formula	case	theory	remark	slab energy in excess of the bulk crystal divided by the total area of both surfaces [J/m2]	relative energy ΔE referenced to monoclinic P21/c bulk [meV per cation]	abs(E_vac(top face) − E_vac(bottom face)) [eV]
freestanding Hf0.5Zr0.5O2 membrane with (101) faces and 2 cation layers, derived from the tetragonal P42/nmc polymorph	indexed on a 3.6 × 3.6 × 5.2 Å cell, Hf and Zr in alternate planes, in-plane lattice relaxed, with areas as cut, bare	r2SCAN on r2SCAN+rVV10 geometries	not checked against measurements; the film left that phase as it relaxed, and what it became depends on the search	0.872	727.3	0.00